YCu2Si2 (I4/mmm, #139) | r²SCAN + spin-orbit coupling (remark: not checked against measurements) | ρ₀λ product along a (constant mean free path approximation) 17.1 ×10⁻¹⁶ Ω m² | (ρ₀λ)_c, constant mean free path 14.2 ×10⁻¹⁶ Ω m² | orientation-averaged ρ₀λ figure of merit in the constant-mean-free-path approximation 16.0 ×10⁻¹⁶ Ω m²
fcc lead, r2SCAN-relaxed structure | DFT-HSE06 | ρ₀ × λ, isotropic constant electron mean free path 8.16 ×10⁻¹⁶ Ω m²
BaPd5 (P6/mmm, #191), r2SCAN-relaxed structure | DFT-HSE06 | ρ₀λ product along a (constant mean free path approximation) 16.3 ×10⁻¹⁶ Ω m² | (ρ₀λ)_c, constant mean free path 8.63 ×10⁻¹⁶ Ω m² | resistivity × mean free path (constant MFP, based on direction-averaged conductivity) 12.6 ×10⁻¹⁶ Ω m²
D022 NbPd3 (I4/mmm, #139), r2SCAN-relaxed structure | r²SCAN + spin-orbit coupling | ρ₀λ product along a (constant mean free path approximation) 11.7 ×10⁻¹⁶ Ω m² | (ρ₀λ)_c, constant mean free path 19.6 ×10⁻¹⁶ Ω m² | resistivity × mean free path (constant MFP, based on direction-averaged conductivity) 13.5 ×10⁻¹⁶ Ω m²
LiRhAl2 (Fm-3m, #225), r2SCAN-relaxed structure | r²SCAN + spin-orbit coupling | ρ₀ × λ, isotropic constant electron mean free path 8.42 ×10⁻¹⁶ Ω m²
La3Pd4 (R-3), r2SCAN structure | LAK | ρ₀λ product along a (constant mean free path approximation) 33.2 ×10⁻¹⁶ Ω m² | (ρ₀λ)_c, constant mean free path 16.8 ×10⁻¹⁶ Ω m² | resistivity × mean free path (constant MFP, based on direction-averaged conductivity) 25.1 ×10⁻¹⁶ Ω m²
La11Ni4In9 (Cmmm, #65), r2SCAN-optimized geometry with lattice parameters c < a < b | DFT-HSE06 | ρ₀λ product along a (constant mean free path approximation) 74.1 ×10⁻¹⁶ Ω m² | (ρ₀λ)_b, constant mean free path 58.5 ×10⁻¹⁶ Ω m² | (ρ₀λ)_c, constant mean free path 17.2 ×10⁻¹⁶ Ω m² | resistivity × mean free path (constant MFP, based on direction-averaged conductivity) 33.8 ×10⁻¹⁶ Ω m²
Ni3Si (Pm-3m), r2SCAN structure | LAK | ρ₀ × λ, isotropic constant electron mean free path 21.9 ×10⁻¹⁶ Ω m²
TaPt2 (Cmcm, #63), r2SCAN-relaxed structure, c < b < a | DFT-HSE06 | ρ₀λ product along a (constant mean free path approximation) 21.5 ×10⁻¹⁶ Ω m² | (ρ₀λ)_b, constant mean free path 16.4 ×10⁻¹⁶ Ω m² | (ρ₀λ)_c, constant mean free path 13.8 ×10⁻¹⁶ Ω m² | resistivity × mean free path (constant MFP, based on direction-averaged conductivity) 16.7 ×10⁻¹⁶ Ω m²
AlB2-type scandium diboride, r2SCAN-relaxed structure | LAK | ρ₀λ product along a (constant mean free path approximation) 10.2 ×10⁻¹⁶ Ω m² | (ρ₀λ)_c, constant mean free path 12.0 ×10⁻¹⁶ Ω m² | resistivity × mean free path (constant MFP, based on direction-averaged conductivity) 10.8 ×10⁻¹⁶ Ω m²
L12 PdCu3 (Pm-3m, #221) | RPBE (remark: not checked against measurements) | ρ₀ × λ, isotropic constant electron mean free path 8.54 ×10⁻¹⁶ Ω m²
LuCu4Al8 (I4/mmm), r2SCAN structure | LAK | ρ₀λ product along a (constant mean free path approximation) 17.9 ×10⁻¹⁶ Ω m² | (ρ₀λ)_c, constant mean free path 16.1 ×10⁻¹⁶ Ω m² | resistivity × mean free path (constant MFP, based on direction-averaged conductivity) 17.3 ×10⁻¹⁶ Ω m²
V3B2 (P4/mbm), r2SCAN structure | DFT-HSE06 | ρ₀λ product along a (constant mean free path approximation) 19.7 ×10⁻¹⁶ Ω m² | (ρ₀λ)_c, constant mean free path 10.5 ×10⁻¹⁶ Ω m² | resistivity × mean free path (constant MFP, based on direction-averaged conductivity) 15.2 ×10⁻¹⁶ Ω m²
Li2PtIn (F-43m, #216) | DFT-PBEsol (remark: not checked against measurements) | ρ₀ × λ, isotropic constant electron mean free path 9.31 ×10⁻¹⁶ Ω m²
YNiSi (Pnma, #62), r2SCAN-relaxed structure, b < a < c | DFT-HSE06 | ρ₀λ product along a (constant mean free path approximation) 21.2 ×10⁻¹⁶ Ω m² | (ρ₀λ)_b, constant mean free path 10.1 ×10⁻¹⁶ Ω m² | (ρ₀λ)_c, constant mean free path 21.3 ×10⁻¹⁶ Ω m² | resistivity × mean free path (constant MFP, based on direction-averaged conductivity) 15.6 ×10⁻¹⁶ Ω m²
B2 MgPd, r2SCAN-relaxed structure | r²SCAN + spin-orbit coupling (remark: the lattice has imaginary phonons at 295 K in one or more functionals) | ρ₀ × λ, isotropic constant electron mean free path 8.17 ×10⁻¹⁶ Ω m²
TaPtTe5 (Cmcm, #63), relaxed using the r2SCAN functional, a the shortest axis and c the longest | DFT-r2SCAN (remark: without dispersion, so weakly bound layers or chains may lie too far apart) | ρ₀λ product along a (constant mean free path approximation) 23.6 ×10⁻¹⁶ Ω m² | (ρ₀λ)_b, constant mean free path 505 ×10⁻¹⁶ Ω m² | (ρ₀λ)_c, constant mean free path 34.9 ×10⁻¹⁶ Ω m² | resistivity × mean free path (constant MFP, based on direction-averaged conductivity) 41.2 ×10⁻¹⁶ Ω m²
YCoAl2 (Cmcm, #63), DFT-r2SCAN optimised structure, a0 < c0 < b0 | DFT-PBEsol | ρ₀λ product along a (constant mean free path approximation) 10.8 ×10⁻¹⁶ Ω m² | (ρ₀λ)_b, constant mean free path 17.8 ×10⁻¹⁶ Ω m² | (ρ₀λ)_c, constant mean free path 12.3 ×10⁻¹⁶ Ω m² | resistivity × mean free path (constant MFP, based on direction-averaged conductivity) 13.1 ×10⁻¹⁶ Ω m²
LuCd2 (P6/mmm) | LAK (remark: not checked against measurements; the lattice has imaginary phonons at 295 K in one or more functionals) | ρ₀λ product along a (constant mean free path approximation) 13.1 ×10⁻¹⁶ Ω m² | (ρ₀λ)_c, constant mean free path 7.68 ×10⁻¹⁶ Ω m² | orientation-averaged ρ₀λ figure of merit in the constant-mean-free-path approximation 10.6 ×10⁻¹⁶ Ω m²
HfRh3 (Pm-3m, #221), r2SCAN-relaxed structure | r²SCAN + spin-orbit coupling | ρ₀ × λ, isotropic constant electron mean free path 7.49 ×10⁻¹⁶ Ω m²
TaPt3 (P21/m), r2SCAN structure, axes a < b < c | r²SCAN + spin-orbit coupling | resistivity × mean free path (constant MFP, based on direction-averaged conductivity) 31.5 ×10⁻¹⁶ Ω m²
copper(I) phosphide (P-3m1, #164), r2SCAN-relaxed structure | DFT-HSE06 (remark: the lattice has imaginary phonons at 295 K in one or more functionals) | ρ₀λ product along a (constant mean free path approximation) 14.0 ×10⁻¹⁶ Ω m² | (ρ₀λ)_c, constant mean free path 20.2 ×10⁻¹⁶ Ω m² | resistivity × mean free path (constant MFP, based on direction-averaged conductivity) 15.6 ×10⁻¹⁶ Ω m²
Rh6Sn5B2 (P-62m, #189), r2SCAN-relaxed structure | DFT-HSE06 | ρ₀λ product along a (constant mean free path approximation) 24.9 ×10⁻¹⁶ Ω m² | (ρ₀λ)_c, constant mean free path 21.0 ×10⁻¹⁶ Ω m² | resistivity × mean free path (constant MFP, based on direction-averaged conductivity) 23.5 ×10⁻¹⁶ Ω m²
Ca2Pd2Ge (Fdd2), r2SCAN structure, axes c < a < b | DFT-HSE06 | ρ₀λ product along a (constant mean free path approximation) 86.3 ×10⁻¹⁶ Ω m² | (ρ₀λ)_b, constant mean free path 67.5 ×10⁻¹⁶ Ω m² | (ρ₀λ)_c, constant mean free path 209 ×10⁻¹⁶ Ω m² | resistivity × mean free path (constant MFP, based on direction-averaged conductivity) 96.2 ×10⁻¹⁶ Ω m²
C49 HfSi2 (Cmcm) | DFT-HSE06 (remark: not checked against measurements) | ρ₀λ product along a (constant mean free path approximation) 20.0 ×10⁻¹⁶ Ω m² | (ρ₀λ)_b, constant mean free path 41.6 ×10⁻¹⁶ Ω m² | (ρ₀λ)_c, constant mean free path 16.5 ×10⁻¹⁶ Ω m² | orientation-averaged ρ₀λ figure of merit in the constant-mean-free-path approximation 22.3 ×10⁻¹⁶ Ω m²
Zr5Sn3C (P6_3/mcm, #193), r2SCAN-relaxed structure | DFT-PBEsol | ρ₀λ product along a (constant mean free path approximation) 32.1 ×10⁻¹⁶ Ω m² | (ρ₀λ)_c, constant mean free path 11.8 ×10⁻¹⁶ Ω m² | resistivity × mean free path (constant MFP, based on direction-averaged conductivity) 20.4 ×10⁻¹⁶ Ω m²
IrO2 (P42/mnm), r2SCAN structure | DFT-HSE06 | ρ₀λ product along a (constant mean free path approximation) 10.5 ×10⁻¹⁶ Ω m² | (ρ₀λ)_c, constant mean free path 17.7 ×10⁻¹⁶ Ω m² | resistivity × mean free path (constant MFP, based on direction-averaged conductivity) 12.1 ×10⁻¹⁶ Ω m²
Al2CuMg (Cmcm) | DFT-PBEsol (remark: not checked against measurements) | ρ₀λ product along a (constant mean free path approximation) 11.1 ×10⁻¹⁶ Ω m² | (ρ₀λ)_b, constant mean free path 16.0 ×10⁻¹⁶ Ω m² | (ρ₀λ)_c, constant mean free path 10.3 ×10⁻¹⁶ Ω m² | orientation-averaged ρ₀λ figure of merit in the constant-mean-free-path approximation 12.0 ×10⁻¹⁶ Ω m²
Pb2P3O10 (Cm, #8), r2SCAN-optimized geometry with lattice parameters c < a < b | r²SCAN + spin-orbit coupling | resistivity × mean free path (constant MFP, based on direction-averaged conductivity) 43.5 ×10⁻¹⁶ Ω m²
Heusler Rh2CuSn (Fm-3m, #225) | DFT-HSE06 (remark: not checked against measurements) | ρ₀ × λ, isotropic constant electron mean free path 13.1 ×10⁻¹⁶ Ω m²
LiRuSn4 (I4/mcm, #140), r2SCAN-relaxed structure | LAK | ρ₀λ product along a (constant mean free path approximation) 30.3 ×10⁻¹⁶ Ω m² | (ρ₀λ)_c, constant mean free path 13.5 ×10⁻¹⁶ Ω m² | resistivity × mean free path (constant MFP, based on direction-averaged conductivity) 21.4 ×10⁻¹⁶ Ω m²
SrPd2Bi2 (P4/nmm, #129), r2SCAN-relaxed structure | r²SCAN + spin-orbit coupling (remark: without dispersion, so weakly bound layers or chains may lie too far apart) | ρ₀λ product along a (constant mean free path approximation) 17.4 ×10⁻¹⁶ Ω m² | (ρ₀λ)_c, constant mean free path 48.7 ×10⁻¹⁶ Ω m² | resistivity × mean free path (constant MFP, based on direction-averaged conductivity) 22.2 ×10⁻¹⁶ Ω m²